Formula & Space group & Case & Functional & Remark & ΔE_sub [eV] \\
\hline
stannite Cu2CdSiTe4 & I-42m, no. 121 & ruthenium-for-cadmium substitution, sublattice concentration 1/4 & MACE-MPA-0 (machine-learned potential) & - & 2.07 \\
GaS & R-3m & Sc substituting for Ga, 1 in 14 & MACE-MPA-0+D3(BJ) (machine-learned potential) & - & -1.02 \\
Ca3GeS4 & Pmm2, no. 25 & phosphorus-for-sulfur substitution (next to 2 Ca and 4 Ge), sublattice concentration 1/16 & DFT-HSE06 & doubtful: it includes the strain energy of another functional's geometry & 1.89 \\
Fe2Al3Si & Fd-3m, no. 227 & copper-for-aluminum substitution, sublattice concentration 1/12 & r2SCAN+rVV10 & - & 0.63 \\
Ag2CuSbS4 & I-42m & Cl substituting for S, 1 in 16 & DFT-r2SCAN & - & -0.73 \\
Ca2AgGa3Ge4 & C222, no. 21 & lithium-for-gallium substitution (4-fold site), sublattice concentration 1/9 & DFT-PBEsol & - & -1.07 \\
zinc-blende Si0.5Ge0.5 & F-43m, no. 216 & niobium-for-silicon substitution, sublattice concentration 1/27 & MACE-MPA-0 (machine-learned potential) & - & 2.51 \\
InCuGa2O4 & P-1, no. 2 & bromine-for-oxygen substitution (site 2 of 4), sublattice concentration 1/16 & r2SCAN+rVV10 & doubtful: it includes the strain energy of another functional's geometry & 2.52 \\
MnBi2S4 & P-1, no. 2 & antimony-for-manganese substitution (site 2 of 2), sublattice concentration 1/4 & DFT (LDA) & not the ground state; doubtful: it includes the strain energy of another functional's geometry & 1.18 \\
MgSn4Te5 & C2/m, no. 12 & bismuth-for-tin substitution (site 2 of 2), sublattice concentration 1/12 & N12 & doubtful: it includes the strain energy of another functional's geometry & 0.63 \\
CdHg2Te3 & P3m1, no. 156 & gold-for-mercury substitution (site 3 of 4), sublattice concentration 1/12 & SOGGA & - & 0.62 \\
In2Al4N3P3 & P1, no. 1 & cadmium-for-indium substitution (site 1 of 2), sublattice concentration 1/4 & DFT-r2SCAN & - & 0.15 \\
CdSnZnO3 & P2_1/m, no. 11 & copper-for-zinc substitution, sublattice concentration 1/4 & r2SCAN+rVV10 & - & 1.78 \\
cubic Laves phase TiCo2 & - & rhodium-for-titanium substitution, sublattice concentration 1/8 & PET-OMat-S (machine-learned potential) & - & 0.35 \\
Zr3Pt5 & P4/mmm, no. 123 & tantalum-for-zirconium substitution (14-fold site), sublattice concentration 1/12 & DFT-HSE06 & doubtful & 0.98 \\
Fe3Al2Ge & P6_3/mmc, no. 194 & copper-for-iron substitution, sublattice concentration 1/18 & DFT-r2SCAN & - & 0.39 \\
ordered ZnS0.75Se0.25 & P6_3mc, no. 186 & tellurium-for-selenium substitution, sublattice concentration 1/6 & DFT-r2SCAN & - & 0.99 \\
gamma-Nb4N3 & I4/mmm & Cr substituting for Nb (5-fold site), 1 in 20 & DFT-PBEsol & - & 1.62 \\
ordered ZnS0.2Se0.8 & I-4, no. 82 & iodine-for-selenium substitution, sublattice concentration 1/16 & DFT-PBEsol & - & 1.79 \\
TiMo5IrAg & Pmm2, no. 25 & lead-for-silver substitution, sublattice concentration 1/4 & PET-OMAD-S (machine-learned potential) & - & 0.11 \\
La4PoTe3 & Pm-3m & Bi substituting for Po, 1 in 4 & DFT-r2SCAN & doubtful & 0.24 \\
La9AlSn2 & P4/mmm, no. 123 & indium-for-tin substitution, sublattice concentration 1/4 & DFT-HSE06 & doubtful: it includes the strain energy of another functional's geometry & 0.63 \\
orthorhombic W2C & - & chromium-for-tungsten substitution, sublattice concentration 1/16 & DFT-PBEsol & - & 0.04 \\
WMo9 & P4/mmm & Ta substituting for W, 1 in 4 & DFT-r2SCAN & - & -0.60 \\